Calculated properties

Crystal	Space group	System	Functional	Remark	Result
YAG (Y3Al5O12)	Ia-3d	C on O's site	DFT-r2SCAN	this charge state isn't settled	nearest-neighbour C–O distance, charge state +1 1.51 Å; magnitude of the C displacement from its lattice site for defect charge +1 0.64 Å
ZrO2	Pca21	C on O's site, on the 4a site with 3 Zr + 1 O neighbours at a mean 2.23 Å	DD-RSH-CAM	-	nearest-neighbour C–O distance, charge state +4 1.27 Å; magnitude of the C displacement from its lattice site for defect charge +4 1.82 Å; nearest-neighbour C–O distance, charge state +3 1.36 Å; magnitude of the C displacement from its lattice site for defect charge +3 1.61 Å; nearest-neighbour C–O distance, charge state +2 1.44 Å; magnitude of the C displacement from its lattice site for defect charge +2 1.60 Å
tetragonal perovskite barium metatitanate	-	Ba-site C (CBa)	DD-RSH-CAM	the perfect host is probably unstable at 0 K	nearest-neighbour C–O distance, charge state +2 1.26 Å; magnitude of the C displacement from its lattice site for defect charge +2 1.71 Å; nearest-neighbour C–O distance, charge state 0 1.34 Å; magnitude of the C displacement from its lattice site for defect charge 0 1.34 Å
monoclinic hafnium(IV) oxide	-	Hf-site C (CHf)	DFT-r2SCAN	this charge state isn't settled	nearest-neighbour C–O distance, charge state -4 1.45 Å; magnitude of the C displacement from its lattice site for defect charge -4 2.27 Å
B-ditantalum pentoxide	-	O-site C (CO), occupying 8f with 2 Ta neighbours at an average 1.92 Å	DFT-HSE06	this charge state isn't settled	nearest-neighbour C–O distance, charge state +6 1.27 Å; magnitude of the C displacement from its lattice site for defect charge +6 1.61 Å; nearest-neighbour C–O distance, charge state +4 1.27 Å; magnitude of the C displacement from its lattice site for defect charge +4 1.64 Å; nearest-neighbour C–O distance, charge state +2 1.28 Å; magnitude of the C displacement from its lattice site for defect charge +2 0.87 Å
alpha-beryllium monoxide	-	Be-site C (CBe)	DD-RSH-CAM	-	nearest-neighbour C–O distance, charge state -1 1.17 Å; magnitude of the C displacement from its lattice site for defect charge -1 1.66 Å; nearest-neighbour C–O distance, charge state -2 1.26 Å; magnitude of the C displacement from its lattice site for defect charge -2 1.74 Å; nearest-neighbour C–O distance, charge state -3 1.36 Å; magnitude of the C displacement from its lattice site for defect charge -3 1.80 Å
quartz (silicon(IV) oxide)	P3₂21, No. 154	O-site C (CO)	DFT-HSE06	this charge state isn't settled	nearest-neighbour C–O distance, charge state +4 1.11 Å; magnitude of the C displacement from its lattice site for defect charge +4 0.90 Å; nearest-neighbour C–O distance, charge state +2 1.26 Å; magnitude of the C displacement from its lattice site for defect charge +2 0.63 Å; nearest-neighbour C–Si distance, charge state 0 1.79 Å; magnitude of the C displacement from its lattice site for defect charge 0 0.09 Å
lead zirconate titanate 50/50 (Pb₂ZrTiO₆)	R3m, No. 160	Zr-site C (CZr)	DFT-r2SCAN	this charge state isn't settled	nearest-neighbour C–O distance, charge state +1 1.29 Å; magnitude of the C displacement from its lattice site for defect charge +1 1.00 Å; nearest-neighbour C–O distance, charge state 0 1.29 Å; magnitude of the C displacement from its lattice site for defect charge 0 0.96 Å; nearest-neighbour C–O distance, charge state -2 1.29 Å; magnitude of the C displacement from its lattice site for defect charge -2 0.56 Å